DFT results

MgBa2F6, (100) film, slab thickness of about 8 Å, indexed in the ordered cell, F atoms nearest the surface replaced with Br; DFT (PBEsol); ionization energy 6.56 eV
Ni5Mn (P-62m), (10-10) face, 14.8 Å slab; optB88-vdW; magnetic moment 1.06 μ_B/atom
Mn3TeO8 (C2/m), neutral V_O center (site 2 of 3), 36-site supercell; BEEF-vdW (remark: not the ground state); electronic density of states near the Fermi level (within about 0.4 eV) 0.234 states/eV per atom; spin polarization near E_F 62.11 %; total magnetic moment per cell 32.84 μB; largest on-site spin moment 3.715 μB
GeSiO4 (Cmmm); HSEsol; computed E_g 5.32 eV
Pd3Pt4Sb (I4/mmm), (1 0 0) face, 4.0 Å slab; hybrid DFT (HSE06); computed E_g 0.00 eV
Cd2PbSe3 (C2/c), neutral V_Cd center (site 1 of 2), 36-site supercell; DFT (r2SCAN); mean radial displacement of the defect's first coordination shell (positive outward) 0.140 angstrom; max. displacement of host atoms 0.202 angstrom
Li2MgIn (Fm-3m); DFT (r2SCAN); computed E_g 0.00 eV
ordered AlP0.5Sb0.5 (I-42d); mBJ; computed largest gap near E_F 1.854 eV; computed energy gap between occupied and unoccupied states 1.854 eV
Ga2CuSc2 (C2/m), (0 1 0) face, 6.2 Å slab; hybrid DFT (HSE06) (remark: doubtful: it includes the strain energy of another functional's geometry); surface energy γ 1.69 J m-2
MoWLa2C3 (Cm), (0 1 0) face, 3.4 Å slab; hybrid DFT (HSE06); electronic density of states near the Fermi level (within about 0.2 eV) 0.467 states/eV per atom
Sn3Ge8C3 (Cm); DFT (r2SCAN); electronic density of states near the Fermi level (within about 0.4 eV) 0.101 states/eV per atom
TiGeTe4, sheet; DFT (r2SCAN); a-axis length 3.922 angstrom; b lattice parameter 10.88 angstrom; separation of the outermost nuclei along the surface normal 7.168 angstrom